Calculations on HfMoN₂ [#44] with PET-OMat-S (machine-learned potential) yield a formation energy per atom of -0.98 eV per atom.
With PBE+U, we obtain for V₂InSbO₆ [#1] a formation energy per atom of -2.03 eV per atom.
Calculations on Cr₂OTeI₂ [#25] with r2SCAN+rVV10 yield a formation energy per atom of -0.74 eV per atom.
With PBEsol, we obtain for Au₂AgSn [#187] a formation energy per atom of 0.00 eV per atom.
When NbN (ε, hexagonal, P63/mmc) is measured, the formation enthalpy is -1.21 eV/atom. With WC, we obtain for WC-type niobium mononitride (remark: doubtful: it includes the strain energy of another functional's geometry) a formation energy per atom of -1.55 eV per atom.
With PBEsol, we obtain for Cs₂AgBiSb₂ [#115] a formation energy per atom of -0.26 eV per atom.
With PBEsol, we obtain for MgAu2PbSn2 [R3m] a formation energy per atom of -0.27 eV per atom.
With PBE+U, we obtain for EuPt₆B₄ [#164] a formation energy per atom of -0.42 eV per atom.
With LDA, we obtain for MnCo₃ [#221] (remark: not the ground state; doubtful: it includes the strain energy of another functional's geometry) a formation energy per atom of 0.03 eV per atom.
Calculations on Hf₂SC MAX phase [#194] with LDA (remark: doubtful: it includes the strain energy of another functional's geometry) yield a formation energy per atom of -1.59 eV per atom.
With WC, we obtain for an ultrathin sheet of BiSbTe₃ (remark: doubtful: it includes the strain energy of another functional's geometry) a formation energy per atom of -0.12 eV per atom.
Calculations on Sr₂HfRuO₆ [#87] with PBE yield a formation energy per atom of -2.61 eV per atom.